DFT results

Compound; Case; Functional; Remark; ΔRA relative to the clean boundary [fΩ m²]; ASR (area-specific resistance) [fΩ m²]; R̄ [%]; Ballistic Landauer conductance per unit area [×10¹⁵ S/m²]
P at the Σ3 (112)[1-10] symmetric tilt grain boundary (coherent twin) in bcc W; substituting for W, 1.36 solute atoms per nm²; r2SCAN + Landauer transport; "this method missed its lab check on pure metals' clean boundaries; the functionals differ widely on the added resistance; may not be converged"; 0.214; 1.21; 50.4; 0.4163
W at the Σ19 (331)[1-10] symmetric tilt grain boundary in fcc Cu; substituting for Cu, 0.9 solute atoms per nm²; r2SCAN + Landauer transport; "this method missed its lab check on pure metals' clean boundaries; may not be converged"; 0.282; 0.536; 38.3; 0.7136
Sc-decorated Σ3 (112)[1-10] coherent twin boundary of bcc Mo; substituting for Mo, 2.74 solute atoms per nm²; PBEsol + Landauer transport; "the same calculation in r2SCAN missed its lab check on pure metals' clean boundaries; the solute hardly binds there; the solute's site lies off the boundary plane; may not be converged"; 0.159; 0.807; 50.0; 0.6195
tin at the Σ5 [001](310) symmetrical tilt grain boundary in fcc iridium; substituting for Ir, 1.07 solute atoms per nm²; PBEsol with spin–orbit coupling + Landauer transport; "the same calculation in r2SCAN missed its lab check on pure metals' clean boundaries; may not be converged"; -0.002; 0.824; 61.7; 0.7485
Al substituting for Si at the Σ9 (221)[1-10] symmetric tilt grain boundary in fluorite CoSi2; 2.36 solute atoms per nm²; LAK + Landauer transport; "the same calculation in r2SCAN missed its lab check on pure metals' clean boundaries; may not be converged"; -0.23; 1.82; 59.5; 0.3267
B-decorated Σ9 (114)[1-10] symmetric tilt grain boundary in fcc Rh; interstitial, 3.26 solute atoms per nm²; r2SCAN + Landauer transport; "this method missed its lab check on pure metals' clean boundaries; may not be converged"; 0.105; 0.514; 54.9; 1.068
Mn substituting for Al at the Σ5 (310)[001] symmetric tilt grain boundary in θ-CuAl2; 1.1 solute atoms per nm²; PBEsol + Landauer transport; "the same calculation in r2SCAN missed its lab check on pure metals' clean boundaries; may include another fault beside the boundary; what a magnetic solute adds depends strongly on the functional; may not be converged"; 0.11; 0.557; 34.8; 0.6240
substitutional Mg (Si site) at the (011) twin boundary of NiSi in the MnP structure; 1.51 solute atoms per nm²; LAK + Landauer transport; "the same calculation in r2SCAN missed its lab check on pure metals' clean boundaries; the solute hardly binds there; the solute's site lies off the boundary plane; may not be converged"; 0.41; 2.30; 56.2; 0.2449
Al on the Si sublattice at the (131) twin in C54 TiSi₂; 1.37 solute atoms per nm², with a the shortest axis and c the longest; r2SCAN + Landauer transport; "this method missed its lab check on pure metals' clean boundaries; may not be converged"; -0.22; 1.72; 51.7; 0.3011
F at the symmetric (11-24)[1-100] tilt GB in Ru (hcp); substituting for Ru, 3.1 solute atoms per nm²; PBEsol + Landauer transport; "the same calculation in r2SCAN missed its lab check on pure metals' clean boundaries; may not be converged"; 0.114; 0.856; 60.0; 0.7009